Calculated properties

1. reaction Ru(C2H5)Cp(CO)2* → Ru(cyclo[CCHCHCHCH])(C2H5)(CO)2* + H* on Ru(0001) precovered with 10.1 O per nm², slab area 1.59 × 10⁻¹⁴ cm² per cell: r²SCAN+rVV10//rev-vdW-DF2 (remark: the same calculation in rev-vdW-DF2 missed its lab check on clean surfaces' barriers; it binds differently on the clean surface) TS energy shift, covered minus clean surface, gas-referenced 2.89 eV
2. MoO2F* → MoO2* + F* on Mo(110) precovered with 10.7 O/nm², slab area 1.12 × 10⁻¹⁴ cm² per cell: rev-vdW-DF2 (remark: this method missed its lab check on clean surfaces' barriers; the layer has a lower arrangement that the search missed; the barrier may be too high, as the path starts above the reactants' lowest state; the surface itself rearranges; the layer rearranges into a higher form than its reference, and a lower one may exist) TS energy shift, covered minus clean surface, gas-referenced 2.84 eV
3. reaction Ir(MeCp)(chd)* → Ir(cyclo[CH2CHCHCHCHCH])(MeCp)* + H* on Ir(111) precovered with 7.4 O per nm², 1.61 nm² cell, chd: 1,3-cyclohexadiene: optB88-vdW//rev-vdW-DF2 (remark: the same calculation in rev-vdW-DF2 missed its lab check on clean surfaces' barriers) TS energy shift, covered minus clean surface, gas-referenced -0.14 eV
4. reaction Rh(acac)3* + O* → Rh(CH3C(O)CHC(CH2)O)(acac)2* + OH* on Rh(111) precovered with 5.1 O per nm², 1.57 nm² cell, acac: acetylacetonate: optB88-vdW//rev-vdW-DF2 (remark: the same calculation in rev-vdW-DF2 missed its lab check on clean surfaces' barriers; the clean surface's cell may differ in width) TS energy shift, covered minus clean surface, gas-referenced 1.58 eV